compound  method  remark  maximum zone-center phonon frequency (no LO-TO splitting) [cm^-1]
cubic BiNa3  MACE-MPA-0 (machine-learned potential)  without LO-TO splitting  152